{"compound": "MgPbO2", "space_group": "P4/nmm, no. 129", "method": "GGA-PBE", "calculated minimum direct band gap [eV]": 1.851}
{"compound": "tetragonal BaTiO3", "space_group": "P4mm", "system": "+1% uniaxial strain along [001], other dimensions held", "method": "GGA-PBE", "calculated minimum direct band gap [eV]": 2.368, "experiment": "unstrained BaTiO3 (tetragonal, P4mm): smallest direct gap 3.05 eV (single crystal, 298 K, from k^2 extrapolation, optical absorption edge)"}